Computed values

Compound; Case; Method; Remark; Quadrupole coupling C_Q of ¹⁷O [MHz]
InGaZnO4 (amorphous); "O atom (bonded to 1 In and 3 Zn; 3.89 Å from the defect) at interstitial H (charge -1; as a hydroxyl; nearest metals Zn at 2.5 Å, Zn at 2.5 Å, Ga at 2.7 Å, In at 2.9 Å and Ga at 3.0 Å)"; HSE06 on r2SCAN geometries; "such values missed their lab check; a learned potential made the glass; it may ionize in a larger cell; metals trap two of the electrons, and in HSE06 such forms are almost never as stable as charge +1"; -2.43